Calculations on a random alloy of AgIn0.65Al0.35Te2 [I-42d] with r²SCAN+rVV10 yield a cell volume per atom of 32.3 A^3/atom.
With r²SCAN, we obtain for a (001)-oriented MgNiGe surface [Pnma] (top layer Mg, then Ge) a mean in-plane tensile surface stress of 1.0 N/m.
With r²SCAN with HSE06 band edges, we obtain for a substitutional iron impurity at the magnesium site (Fe_Mg) in Cs4Mg3H10 [Cmce] (Wyck. 4a, frac. coords. 0 0 0) (remark: further charges may be stable) a number of unpaired electrons in the +1 charge state of 1 and a number of unpaired electrons in the 0 charge state of 0.00.
With r²SCAN+rVV10, we obtain for Rb2Ag3Cl8 [P4/mmm] a layer height h from lowest to highest nucleus of 10.27 angstrom, a strain ε of the layer when freed from the bulk of 0.2 %, an interlayer d-spacing of the bulk of 13.66 angstrom and a shortest distance between atoms in adjacent layers of 3.26 angstrom.
With RPA+ on r²SCAN's orbitals, we obtain for P migration by the interstitial mechanism in GaN (wurtzite, charge -1) (remark: In r2SCAN a form with the displaced host atom further from the guest, or the host further rearranged, lies up to 0.5 eV below the lowest compact form; this method missed its lab check) a migration energy within the (0 0 1) plane of 1.25 eV.
Calculations on a (001)-oriented NdRh2P2 surface [P4/nmm] (top layer a half layer of P, then Nd and, on the other side, top layer a half layer of P, then 2 Rh) with r²SCAN yield an average surface energy of 1.49 J m⁻² and a mean surface stress (fxx + fyy)/2 (tension positive) of -0.2 N/m.
Calculations on the (10-1) surface of PtAu(SO4)2 [C2/m] (ending in O over 3 O) with r²SCAN yield a shift of the outer O atoms toward the vacuum, relative to the slab midplane of -0.04 angstrom.
With r²SCAN+rVV10 with HSE06 band edges, we obtain for a praseodymium antisite on the sodium site (Pr_Na) in NaPrTe2 [Fd-3m] (remark: further charges may be stable; 4f levels left out) a transition level ε(2+/1+) measured from the VBM of 1.49 eV and a transition level ε(2+/1+) measured down from the CBM of 0.14 eV.
Calculations on a chemically disordered alloy of ScAl0.267Mg0.733 [Pm-3m] with r²SCAN yield a cell volume per atom of 22.0 A^3/atom.
Calculations on the nitrogen-germanium pair (N_O–Ge_La) in A-lanthanum oxide with HSE (remark: Ge_La–N_O(+6) may not be converged; Ge_La–N_O(+5) may not be converged) yield a transition level ε(6+/5+) measured from the VBM of 1.32 eV and a transition level ε(6+/5+) measured down from the CBM of 3.99 eV.
Calculations on interstitial hafnium (Hf_i) diffusion in zinc blende cadmium telluride (net charge +4) with HSE yield a three-dimensional migration energy of 1.86 eV.
Calculations on the (010) surface of Fe2Ni [Cmcm] (ending in FeNi over 2 Fe) with r²SCAN yield a mean in-plane tensile surface stress of 2.9 N/m.